Simulation summary

When LiCdNbO4 (Cmcm) is calculated with HSE06, the theoretical smallest direct gap is 5.38 eV and the theoretical SOC-corrected band gap is 5.04 eV.